Simulation summary

| Crystal | Symmetry | Method | Bulk modulus [GPa] | experiment |
|---|---|---|---|---|
| AlB2-type TiB2 | P6/mmm | GGA-PBEsol | 266 | bulk modulus = 240 GPa (hexagonal, from single-crystal elastic constants) |
| cubic MgAgSn | F-43m | GGA-PBEsol | 65 | - |